Calculated properties

Task: estimate the r2SCAN meta-GGA result for LaFe<sub>2</sub>Al<sub>2</sub>B in P4/mmm, No. 123.
Answer: maximum on-site magnetic moment 1.91 μ_B, μ_0M_s 0.00 T, magnitude of the spin polarisation P at the Fermi energy 0.00 % and energy of the lowest non-ferromagnetic order relative to the ferromagnetic state -41 meV per magnetic atom

Task: estimate the the study of doping limits (r²SCAN+rVV10, against HSE06's band edges) result for ordered Mg<sub>0.2</sub>Cd<sub>0.8</sub>Te in I-4, No. 82.
Answer: p-type doping limit above the VBM 0.00 eV, n-type doping limit below the CBM -0.09 eV and larger of the doping-limit offsets E<sub>C</sub> − E<sub>lim</sub>(n) and E<sub>lim</sub>(p) − E<sub>V</sub> 0.00 eV

Task: estimate the the study of a defect in HSE06 (with r²SCAN+rVV10's lattice and size correction) result for Cr replacing Mg (Cr<sub>Mg</sub>) in ordered Mg<sub>0.5</sub>Cd<sub>0.25</sub>Zn<sub>0.25</sub>Se in I-42m, No. 121.
Answer: donor ionisation energy E<sub>C</sub> − E<sub>D</sub> calculated with HSE06 2.00 eV, defect acceptor ionization energy E<sub>A</sub> − E<sub>V</sub> calculated with HSE06 2.55 eV and HSE06 energy separation between the deepest defect level and the nearest band edge 0.73 eV

Q: What does r²SCAN+rVV10 give for Zr<sub>4</sub>GaP in P4/mcc, No. 124?
A: The bulk modulus B<sub>0</sub> is 129 GPa.

Q: What does r2SCAN meta-GGA give for the (111) facet of SrMg<sub>11</sub>Pt in C2/m, No. 12?
A: The E<sub>vac</sub> − E<sub>F</sub> is 3.40 eV.

Q: What does r2SCAN meta-GGA give for ordered Zr<sub>0.5</sub>Ti<sub>2.5</sub>N<sub>2</sub> in C2/m, No. 12?
A: The ΔH<sub>f</sub> is -1.59 eV atom⁻¹.

Task: estimate the r²SCAN+rVV10 result for La<sub>2</sub>RhSi in Amm2, No. 38.
Answer: modulus of rigidity 14 GPa and elastic modulus 40 GPa

Task: estimate the r²SCAN+rVV10 result for half-Heusler NbFeSb.
Answer: volume per atom 17.2 Å³/atom

Q: What does r2SCAN meta-GGA give for Tl<sub>3</sub>VO<sub>4</sub> in Imm2, No. 44?
A: The ΔH<sub>f</sub> is -1.69 eV atom⁻¹.

Q: What does r²SCAN+rVV10 give for Sr4Ni in Cmcm?
A: The area-weighted mean surface energy from the Wulff construction is 0.49 J m⁻², the fractional area of the dominant set of symmetry-equivalent faces on the Wulff polyhedron is 25 %, the particle flatness (Wulff model) is 1.197, the elongation of the Wulff polyhedron is 1.02, the sphericity (Wulff construction) is 0.92 and the formation energy E<sub>f</sub> of 5 nm NPs is 0.199 eV atom⁻¹.

Task: estimate the r²SCANh result for Bi17ScIn6O36 in P1.
Answer: volume per atom 16.2 Å³/atom

Q: What does r²SCAN+rVV10 give for HgCd<sub>2</sub>Te<sub>3</sub> in Cc, No. 9?
A: The modulus of rigidity is 13 GPa and the elastic modulus is 37 GPa.

Q: What does r2SCAN meta-GGA give for UFeGa<sub>5</sub> in P4/mmm, No. 123?
A: The volume per atom is 17.6 Å³/atom.

Q: What does HSE06 hybrid DFT give for Na<sub>2</sub>Pb(C<sub>2</sub>O<sub>4</sub>)<sub>2</sub> in C2/c, No. 15?
A: The calculated smallest direct gap is 4.70 eV and the calculated electronic band gap E<sub>g</sub> with SOC included is 4.50 eV.

Task: estimate the r2SCAN meta-GGA result for the (001) facet of CaZr<sub>2</sub>Rh<sub>3</sub> in P4/mmm, No. 123.
Answer: surface energy per unit area 1.00 J m⁻²

Task: estimate the r²SCAN with independent particles and HSE06's gap result for PbSi<sub>23</sub>Se<sub>48</sub> in C2, No. 5 (gap: HSE06, wavelength: 589, thickness: 500).
Answer: polarization anisotropy of the absorption onset 0.12 eV, α at λ = 589 nm 2.01 per μm, photovoltaic efficiency limit for an absorber thickness of 500 nm 22.7 % and ε<sub>∞</sub> (IPA) 5.68